DFT results

Pd3NiFe4 [No. 139] by DFT (r2SCAN) => volumetric mass density 9.51 g/cm3, signed distance to the hull of all other phases (positive above) 35 meV per atom, atomization energy per atom 4.54 eV/atom, D(E_F) 0.61 per eV per atom
AlCsTe2 [No. 15] by r2SCAN+rVV10 => volumetric mass density 4.31 g/cm3, signed distance to the hull of all other phases (positive above) -94 meV per atom, atomization energy per atom 3.38 eV/atom
BaNiN [Pnma] by DFT (r2SCAN) => volumetric mass density 5.86 g/cm3, signed distance to the hull of all other phases (positive above) -46 meV per atom, atomization energy per atom 4.42 eV/atom, D(E_F) 0.12 per eV per atom
ZrHfMg2O6 [No. 146] by DFT (r2SCAN) => volumetric mass density 5.97 g/cm3, signed distance to the hull of all other phases (positive above) 63 meV per atom, atomization energy per atom 6.64 eV/atom